bare (111)-oriented platinum surface, surface Pt atom (bonded to 9 Pt, and to O of the adsorbate; level with the adsorbate-free surface's top heavy atom; one of 2 alike) beside the adsorbed product of the step H2O → OH* + H* (H2O dissociates at a bond to H), coverage 0.94 per nm² | r2SCAN+rVV10 (remark: the program warned about the relaxation's electronic state; the product may have lower forms) | minimum bond distance r_min(Pt–Pt) 2.70 Å | max. Pt-Pt bond distance 2.90 Å | surface–adsorbate Pt–O bond length 2.13 Å